First-principles data

compound, space group, system, functional, remark, result
N2ScTi2, Immm, -, r2SCAN, -, rms displacement along one axis at 298 K (Sc) 0.062 Å; rms displacement along one axis at 298 K (Ti) 0.056 Å; rms displacement along one axis at 298 K (N) 0.061 Å
Pb2CrF7, P21/c, -, r2SCAN+U, -, rms displacement along one axis at 0 K (Pb) 0.038 Å; rms displacement along one axis at 0 K (Cr) 0.042 Å; rms displacement along one axis at 0 K (F) 0.071 Å
BaBiFO2, P21/m, -, r2SCAN, -, static permittivity 11
B2C2Mg, Cmce, at 300 K, r2SCAN, -, median free path (heat carriers) 20 nm; median speed (heat carriers) 7.4 km/s; median lifetime (heat carriers) 3.2 ps
BiO3Sr, C2/c, -, r2SCAN with spin–orbit coupling, "The undoped crystal's own electrons and holes change the coefficient by 10 μV/K or more up to 10¹⁸ per cm³ at 600 K and up to 10¹⁹ at 900 K, and the second set's often at heavier doping and lower temperature too. Those values, of which some even have their sign reversed, hang on the gap, and on giving electrons and holes the same relaxation time. r2SCAN usually makes a gap too narrow. HSE06 gives these bands a gap of 1.29 eV", undoped conductivity over relaxation time (600 K) 0.0040 ×10¹⁸ per Ω m s; undoped conductivity over relaxation time (900 K) 0.10 ×10¹⁸ per Ω m s
PdSe3Si, C2/m, -, r2SCAN with spin–orbit coupling, "The undoped crystal's own electrons and holes change the coefficient by 10 μV/K or more up to 10¹⁸ per cm³ at 900 K, and the second set's often at heavier doping and lower temperature too. Those values hang on the gap, and on giving electrons and holes the same relaxation time. r2SCAN usually makes a gap too narrow. HSE06 gives these bands a gap of 1.82 eV", undoped Seebeck coefficient with scattering by density of states (600 K) -906 μV/K; undoped Seebeck coefficient with scattering by density of states (900 K) -616 μV/K
GeSc, Cmcm, at 600 K, r2SCAN, "metallic, and in good metals electrons carry most of the heat; by r2SCAN, their part is 34 W/(m K) at 300 K; the lattice part leaves out scattering by electrons, so may be too high", lattice thermal conductivity (a) 9.1 W/(m K); lattice thermal conductivity (b) 5.5 W/(m K); lattice thermal conductivity (c) 9.2 W/(m K)
Ag6F12Zn, R-3, -, r2SCAN, -, mean phonon frequency 187 cm-1; Debye temperature of the mean phonon frequency 358 K; widest phonon gap 48 cm-1; zero point energy 34.7 meV/atom; isochoric specific heat at 298 K 0.463 J/(g K)
Cl2O2U, Pnma, at 300 K, r2SCAN, -, median free path (heat carriers) 12 nm; median speed (heat carriers) 1.7 km/s; median lifetime (heat carriers) 7.8 ps
Li7Sn2, Cmmm, holes, HSE06 with spin–orbit coupling, -, Seebeck coefficient at 900 K (doping 1e+18 per cm³) -12 μV/K; Seebeck coefficient at 900 K (doping 1e+19 per cm³) -12 μV/K; Seebeck coefficient at 900 K (doping 1e+20 per cm³) -11 μV/K; Seebeck coefficient at 900 K (doping 1e+21 per cm³) -4 μV/K
BaO8TiV2, P-3m1, -, r2SCAN, -, strongest infrared line 715 cm-1; strongest infrared line's intensity 9635 km/mol; total infrared intensity 21640 km/mol; highest polar longitudinal frequency 985 cm-1
ThCu2, P6/mmm, -, PBEsol with spin–orbit coupling, -, plasma energy (a) 4.5 eV; plasma energy (c) 4.2 eV
Ca2In2S5, P-3m1, at 300 K, r2SCAN+rVV10, -, frequency below which heat is carried (50%) 65 cm-1; frequency below which heat is carried (90%) 118 cm-1
Mg14ZnNiO16, P4/mmm, at 300 K, r2SCAN+U, -, lattice thermal conductivity 28 W/(m K); isotopically pure lattice thermal conductivity 29 W/(m K); lattice thermal conductivity in 100 nm grains 12 W/(m K); lattice thermal diffusivity 8.3 mm²/s; isochoric heat capacity 3.33 MJ/(m³ K); heat capacity weighted anharmonic linewidth percent of frequency 0.91
HfN4Y3, Cmmm, -, r2SCAN, -, highest mode slope 3.7 cm-1/GPa; highest mode Gruneisen parameter 1.20; least Gruneisen parameter of modes from 50 cm-1 1.2; bulk modulus 196 GPa
Al2AsCuSe2, I-4m2, free holes, HSE06 with spin–orbit coupling, -, Seebeck coefficient at 300 K (doping 1e+18 per cm³) 499 μV/K; Seebeck coefficient at 300 K (doping 1e+19 per cm³) 311 μV/K; Seebeck coefficient at 300 K (doping 1e+20 per cm³) 158 μV/K; Seebeck coefficient at 300 K (doping 1e+21 per cm³) 61 μV/K